First-principles data

## pristine (101) facet of anatase TiO2, Cl atom (bonded to Ta, and to Ti of the surface; one of 2 alike) of intact adsorbed TaCl5, coverage = 0.86/nm2
r2SCAN+rVV10 results
bond length Cl-Ta: 2.48 Å
bond length Cl-Ti (to the surface): 2.62 Å
height above the adsorbate-free surface's top heavy atom: 1.6 Å